Simulation summary

| compound | system | method | remark | result |
|---|---|---|---|---|
| uncovered cubic TaN(100) in a distorted form | reaction [C2H6N]* + HfCl4 → Cl* + [C2H6N]HfCl3 at a full inhibitor layer of bis(dimethylamino)dimethylsilane (bound by SiMe2(NMe2)2 → SiC4H12N* + C2H6N*; 1.3 per nm²), 1.54 nm² cell, gas at 10 Pa | transition-state theory on r2SCAN+rVV10 | not checked against measurements; from a constrained structure, not a true saddle; in the adsorbed product the ligand only bridges to the surface; its electronic state is in doubt; the ideal slab's distortion is peculiar to this cell; the true top may be higher; with estimated vibrations | log10(k_rev/s⁻¹) at 250 °C 12.2 |
| β-Si3N4(0001) surface with OH and NH densities of 6.0 and 6.0 nm⁻², respectively | reaction N-H* + Mo(PhEt)2 → N-Mo(PhEt)(PhEt·H)* (Mo(PhEt)2 = bis(ethylbenzene)molybdenum), 1.50 nm² cell | HSE06-D3(BJ)//r2SCAN+rVV10 | not checked against measurements; a structure isn't fully relaxed; the path runs on past a lower product; the slab has a lower form | reaction energy to the adsorbed products, relative to the separated reactants 3.68 eV |
| bare (111) face of copper | reaction Ru(EtCp)2 → C14H17Ru* + H* (by C-H scission; Ru(EtCp)2 = bis(ethylcyclopentadienyl)ruthenium) at a full inhibitor layer of butylsilane (bound by SiH3(nBu) → SiC4H11* + ½ H2; 6.1 per nm²), 1.48 nm² cell, gas at 10 Pa | transition-state theory on rev-vdW-DF2//r2SCAN+rVV10 | not checked against measurements; a surface atom is drawn up, over an unknown barrier; from a constrained structure, not a true saddle; with estimated vibrations | Arrhenius activation energy of the surface reaction starting from the adsorbed state at 250 °C 4.68 eV; base-10 logarithm of the unimolecular rate constant from the adsorbed state in s⁻¹ at 250 °C -31.2; log10 of the reactive sticking probability at 250 °C -46.3 |
| W(110) surface covered by half a monolayer of oxygen on triply coordinated sites in a (2×1) pattern | reaction Ru(tmm)(CO)3 → Ru(CO)3* + tmm* (Ru(tmm)(CO)3 = tricarbonyl(trimethylenemethane)ruthenium), 1.13 nm² cell, gas at 10 Pa | transition-state theory on optB88-vdW//r2SCAN+rVV10 | r2SCAN+rVV10 missed its lab check on sticking probabilities; a bond of the adsorbed molecule is much longer than in the gas; a lower, reacted state exists; a structure isn't fully relaxed; the saddle covers only part of the step; the saddle may be that of another motion; with estimated vibrations | log10(r_net / s⁻¹) per site at 150 °C, competing reactions neglected -4.2; log10(r_net / s⁻¹) per site at 250 °C, competing reactions neglected -3.9; log10(r_net / s⁻¹) per site at 350 °C, competing reactions neglected -3.7; log10(r_net / s⁻¹) per site at 450 °C, competing reactions neglected -3.5 |